Simulation summary

r²SCAN run on NbWSe4 in P-6m2 finished: electronic DOS in a window of about ±0.4 eV centered on the Fermi energy = 0.381 states/eV per atom
PBEsol run on Pd3Ga7 in Im-3m, neutral Ga vacancy (4-fold site), 40-atom cell finished: electronic DOS in a window of about ±0.4 eV centered on the Fermi energy = 0.305 states/eV per atom
rVV10 run on RuCuAl4 in R-3m finished: electronic DOS in a window of about ±0.4 eV centered on the Fermi energy = 0.393 states/eV per atom
PBE run on TiSi2TaC4 in P3m1, Al substituting for Si (site 1 of 2), 12.5% Al (remark: doubtful) finished: electronic DOS in a window of about ±0.4 eV centered on the Fermi energy = 0.221 states/eV per atom
PBEsol run on MoRe3S4Te4 in R3m, P replacing S (P_S) (next to 3 Re), 1 in 8 (remark: doubtful) finished: electronic DOS in a window of about ±0.4 eV centered on the Fermi energy = 0.338 states/eV per atom
LDA run on Hf5ZrTiN7 in R3m, Bi replacing Hf (Bi_Hf) (site 5 of 5), 6.67% Bi finished: electronic DOS in a window of about ±0.4 eV centered on the Fermi energy = 0.322 states/eV per atom
PBE run on LiPtIn2 in Fm-3m finished: electronic DOS in a window of about ±0.4 eV centered on the Fermi energy = 0.261 states/eV per atom
optB88-vdW run on TiTaAl2 in C2/m, Zn replacing Al (Zn_Al) (next to 4 Al, 5 Ta and 3 Ti), 1 in 18 finished: electronic DOS in a window of about ±0.4 eV centered on the Fermi energy = 0.598 states/eV per atom